SiH2Cl2(ads) → SiH2Cl(ads) + Cl(ads) over Cp-precovered (1.9 per nm²) Ni/Si-terminated NiSi(111), 1.54 nm² surface supercell; r2SCAN+rVV10//rev-vdW-DF2 (remark: not checked against measurements; an adsorbed state may be short-lived); Δ_rE for separately adsorbed species -1.65 eV
otherwise clean (110)-oriented InSb surface, reaction C(CH3)3* → H* + CH2C(CH3)2(g) (β-hydride elimination; the group's β H atom goes to the In atom that bore the alkyl) at two bonded surface atoms (In-C(CH3)3 and bare Sb), surface cell area 1.80 nm²; HSE06-D3(BJ)//r2SCAN+rVV10 (remark: not checked against measurements; its electronic state is in doubt); reaction energy with products at infinite separation 1.53 eV
the reaction Si2H6* + Br* → SiH3SiH2* + HBr* on Si-terminated tetragonal MoSi2(112) precovered with 6.5 Br per nm², 1.24 nm² cell; optB88-vdW//rev-vdW-DF2 (remark: not checked against measurements; the surface itself rearranges; the layer rearranges into a higher form than its reference, and a lower one may exist; the layer has a lower arrangement that the search missed); Δ_rE for separately adsorbed species 1.03 eV
Rh(CH2CHCHCH2)* + O* -> Rh* + CH2CHCH(CH2)O* on rhodium(100); rev-vdW-DF2 (remark: this method puts whole depositions too far uphill); Δ_rE for separately adsorbed species 0.64 eV
CH3* → CH2* + H* elementary reaction on Si-terminated PtSi ((011) facet, axes b < a < c) with an Si precoverage of 15.8 per nm², 1.58 nm² surface supercell; rev-vdW-DF2 (remark: not checked against measurements; the surface itself rearranges; the layer rearranges into a lower form than its reference; an adsorbed state may be short-lived; the search may have missed a lower arrangement of the layer); Δ_rE for separately adsorbed species 0.18 eV
reaction Ni(tmeda)Cl2* + AlI3* → Ni(tmeda)Cl* + AlClI3* on Al-terminated NiAl(100), tmeda: tetramethylethylenediamine; RPBE//rev-vdW-DF2 (remark: this method puts whole depositions too far uphill; an adsorbate has partly split); Δ_rE for separately adsorbed species -0.38 eV
amorphous phase of InGaZnO4, reaction In-O + H2 → In-H + H-O of one molecule with one In-O bond, single 2.2 Å bond chosen for low E_TS, 5 O around the attacked In, 2 Zn and 2 In around the leaving O, whose other bonds make 103°, 104° and 105° with this one; r2SCAN+rVV10 (remark: this method missed its lab check on reaction energies; a learned potential made the glass; other bonds change too; the search is unsure in glasses with a metal; reducing the cations instead may be far more favourable; includes a lasting rearrangement of the glass); ΔE_rxn (vs. free molecule + empty glass, negative = favourable) -0.14 eV
CH3C(O)O(a) → CH2C(O)O(a) + H(a) on the Ir(100) facet; r2SCAN+rVV10//rev-vdW-DF2 (remark: not checked against measurements); Δ_rE for separately adsorbed species -0.29 eV
CH2OH* → HCHO* + H* on Al/Cu-terminated θ-CuAl2(101); RPBE//rev-vdW-DF2 (remark: not checked against measurements); Δ_rE for separately adsorbed species -0.43 eV
(0001) surface of β-Si3N4 terminated by NH2 (6.0 nm⁻²) and NH (6.0 nm⁻²), etch step (*N)2Si(OH)2 + H2O(g) + H2O(g) → (*N)Si(OH)3 + *NH + H2O(g) (H2O breaking the Si-N back bond, with a second H2O as the proton's relay; once the site has reacted with 1 H2O; the site also has a dative bond to *NH2), 1.50 nm² supercell; RPBE//r2SCAN+rVV10 (remark: not checked against measurements; other bonds change too); ΔE on going from isolated reactants to isolated products at the preferred site among those tested -1.49 eV
splitting of SiI3CH2CHCH2* into CH2CHCH2* + SiI3* on the mixed cobalt/silicon-terminated CoSi2(110) surface; RPBE//rev-vdW-DF2 (remark: not checked against measurements); Δ_rE for separately adsorbed species -0.79 eV
fluorosilicate glass (SiOF) with 7 atomic percent fluorine (model composition Si36F8O68), reaction Si-F + H2S → Si-SH + HF of one molecule with one Si-F bond, lowest value found among bonds of this type; PBE0-D3(BJ) on r2SCAN+rVV10 geometries (remark: the same calculation in r2SCAN+rVV10 missed its lab check on reaction energies; the glass is a bond-switching model); reaction energy (relative to the gas-phase molecule and pristine glass, by-product in the gas phase, negative if exothermic) 0.63 eV
reaction HCOOH* → HCO* + OH* on Ru(0001) precovered with 1.3 (Cp) per nm², 1.59 nm² surface supercell; rev-vdW-DF2 (remark: not checked against measurements; an adsorbed state may be short-lived); Δ_rE for separately adsorbed species -0.52 eV
CH3N(CH3)NH(a) → CH3N(CH2)NH(a) + H(a) on the Pt(111) facet; r2SCAN+rVV10//rev-vdW-DF2 (remark: not checked against measurements); Δ_rE for separately adsorbed species -0.12 eV
H-terminated Si(111) (one H per surface Si atom), etch step (*Si)2SiBr2 + HBr(g) → (*Si)SiBr3 + *SiH (HBr breaking the Si-Si back bond; once the site has reacted with 1 HBr), 1.15 nm² supercell; r2SCAN+rVV10 (remark: not checked against measurements; other bonds change too); reaction energy from separated reactants to product 1.27 eV
reaction I2* → 2 I* on Al-terminated D023-ZrAl3(110); rev-vdW-DF2 (remark: not checked against measurements); Δ_rE for separately adsorbed species -2.43 eV